Computed values

- A-type Y2O3 (P-3m1), holes: r2SCAN with spin–orbit coupling highest power factor over relaxation time (300 K) 13 ×10¹⁰ W/(m K² s), highest power factor over relaxation time (600 K) 38 ×10¹⁰ W/(m K² s), highest power factor over relaxation time (900 K) 60 ×10¹⁰ W/(m K² s)
- cubic indium zinc sulfide, negative charge carriers (e⁻): r2SCAN with spin–orbit coupling highest power factor over relaxation time (300 K) 7.8 ×10¹⁰ W/(m K² s), highest power factor over relaxation time (600 K) 25 ×10¹⁰ W/(m K² s), highest power factor over relaxation time (900 K) 47 ×10¹⁰ W/(m K² s)
- LiBeN (P2_1/c), holes: r2SCAN with spin–orbit coupling highest power factor over relaxation time (300 K) 12 ×10¹⁰ W/(m K² s), highest power factor over relaxation time (600 K) 27 ×10¹⁰ W/(m K² s), highest power factor over relaxation time (900 K) 41 ×10¹⁰ W/(m K² s)
- Ba3SnO4 (Pmn21), holes: HSE06 with spin–orbit coupling highest power factor over relaxation time (300 K) 7.1 ×10¹⁰ W/(m K² s), highest power factor over relaxation time (600 K) 19 ×10¹⁰ W/(m K² s), highest power factor over relaxation time (900 K) 31 ×10¹⁰ W/(m K² s)
- ZnGeSe2 (P3m1), negative charge carriers (e⁻): r2SCAN with spin–orbit coupling highest power factor over relaxation time (300 K) 23 ×10¹⁰ W/(m K² s), highest power factor over relaxation time (600 K) 64 ×10¹⁰ W/(m K² s), highest power factor over relaxation time (900 K) 110 ×10¹⁰ W/(m K² s)
- SrZnOSe (P6_3mc), negative charge carriers (e⁻): r2SCAN with spin–orbit coupling highest power factor over relaxation time (with a coefficient of at least 100 microvolt per K, 600 K) 5.7 ×10¹⁰ W/(m K² s), highest power factor over relaxation time (with a coefficient of at least 100 microvolt per K, 900 K) 11 ×10¹⁰ W/(m K² s)
- CdAlCl4 (P-1), holes: r2SCAN with spin–orbit coupling (remark: The holes are so heavy that they may hop rather than move in bands, which the calculation assumes) highest power factor over relaxation time (300 K) 9.7 ×10¹⁰ W/(m K² s), highest power factor over relaxation time (600 K) 11 ×10¹⁰ W/(m K² s), highest power factor over relaxation time (900 K) 10 ×10¹⁰ W/(m K² s)
- yttrium mononitride (P6_3/mmc), holes: r2SCAN with spin–orbit coupling highest power factor over relaxation time (300 K) 7.0 ×10¹⁰ W/(m K² s), highest power factor over relaxation time (600 K) 25 ×10¹⁰ W/(m K² s), highest power factor over relaxation time (900 K) 49 ×10¹⁰ W/(m K² s)
- MgCd2ZnSe4 (I-4), holes: r2SCAN with spin–orbit coupling highest power factor over relaxation time (300 K) 7.6 ×10¹⁰ W/(m K² s), highest power factor over relaxation time (600 K) 27 ×10¹⁰ W/(m K² s), highest power factor over relaxation time (900 K) 50 ×10¹⁰ W/(m K² s)
- CaCuScTe2Se (Cmcm), negative charge carriers (e⁻): HSE06 with spin–orbit coupling highest power factor over relaxation time (with a coefficient of at least 100 microvolt per K, 600 K) 10 ×10¹⁰ W/(m K² s)
- scheelite-type HfSiO4 (I41/a), holes: r2SCAN with spin–orbit coupling highest power factor over relaxation time (300 K) 22 ×10¹⁰ W/(m K² s), highest power factor over relaxation time (600 K) 43 ×10¹⁰ W/(m K² s), highest power factor over relaxation time (900 K) 49 ×10¹⁰ W/(m K² s)
- Sr3ZnO4 (Cmmm), negative charge carriers (e⁻): HSE06 with spin–orbit coupling highest power factor over relaxation time (300 K) 2.4 ×10¹⁰ W/(m K² s), highest power factor over relaxation time (600 K) 6.6 ×10¹⁰ W/(m K² s), highest power factor over relaxation time (900 K) 12 ×10¹⁰ W/(m K² s)